First-principles data

Formula, Space group, Functional, Result
Zr2PtGa2, "P4/mbm, tetragonal", r²SCAN, shear modulus 75.8 GPa; Young's modulus 195 GPa; Poisson ratio 0.29; density 9.63 g/cm³; hydrostatic bulk modulus 150 GPa; universal anisotropy index 1.2
ZrTiCu4, "P4/mmm, tetragonal", r²SCAN, interband ε2 (3 eV) 13; interband ε2 (5 eV) 11
LaRu2PdGa4, "R-3m, rhombohedral", r²SCAN, formation energy -0.50 eV/atom
Cd4CrPaO8, "R3m, rhombohedral", r2SCAN+U, largest spin moment within a sphere 2.43 μB
La2MnGa10, "I4/mmm, tetragonal", r²SCAN, volume 19.5 Å³/atom
Hf2ZrGa4, I4/mmm, r²SCAN, field gradient Vzz (Hf) -15.6 ×10²¹ V/m²; field gradient's asymmetry (Hf) 0.00; quadrupole coupling size (Hf) 1271 MHz; highest NQR line (Hf) 272 MHz; field gradient Vzz (Zr) 11.2 ×10²¹ V/m²; field gradient's asymmetry (Zr) 0.00
AgBiF4, "P4/mmm, tetragonal", r2SCAN + spin-orbit coupling, valence spin splitting 0.00 meV; valence spin splitting coefficient α 0.00 eV Å; conduction spin splitting 0.00 meV; conduction spin splitting coefficient α 0.00 eV Å
Ba5Zn5In, "P-6m2, hexagonal", r²SCAN, width of hyperbolic range 0.00 eV; mean interband ε2 from 800 to 2500 nm 32